wurtzite AlN (P63mc), Li on Al's site next to Ti on Al's site, in its lowest form at each charge
functional: HSE06
remark: not checked against measurements
lowest principal value of the elastic dipole (positive if it expands the crystal) (charge 0): 2.6 eV
middle principal value of the elastic dipole (positive if it expands the crystal) (charge 0): 10.8 eV
highest principal value of the elastic dipole (positive if it expands the crystal) (charge 0): 11.0 eV